Computed values

crystal; space group; theory; formation energy [eV/atom]
monoclinic LaYCo2CSi2; Cm, #8; HSE06; -0.46
Sc2InN; R-3m; GAM; -0.79